DFT results

* amorphous SiO₂ surface with an OH density of 4.1 nm⁻², MoO2Cl2 adsorbed on a full inhibitor layer of (3-aminopropyl)triethoxysilane (bound by APTES + H* → SiC7H18NO2* + C2H6O; 1.4 per nm²), in-plane cell area 1.45 nm², pressure of the gas 10 Pa: transition-state theory on optB88-vdW//r2SCAN+rVV10 (remark: not checked against measurements; one patch of a glass that a learned potential made; the slab has a lower form; with estimated vibrations) log10(θ) at adsorption-desorption equilibrium for the intact molecule, 400 °C, reactions ignored -7.2